Computed values

When an O atom (bonded to 2 Ga and 1 Zn; to 1 In, 2 Ga and 1 Zn without the defect; 3.03 Å from the defect) at an O vacancy holding two H (charge +2; as one H on metal and a hydroxyl; the missing O was bonded to 2 In and 1 Zn; nearest metals In at 2.0 Å, In at 2.3 Å, Zn at 2.7 Å, Ga at 3.4 Å and Ga at 3.6 Å) in am-InGaZnO4 is calculated with r2SCAN (remark: not checked against measurements; a learned potential made the glass; the structure isn't a minimum in HSE06; without the cell's charged background, about 0.2 eV higher per unit of positive charge; with the core hole its sign may differ), the initial-state O 1s binding-energy shift (relative to its element's mean in the defect-free film) is 0.19 eV and the initial-state O 1s binding-energy shift (relative to the same atom without the defect) is 0.26 eV.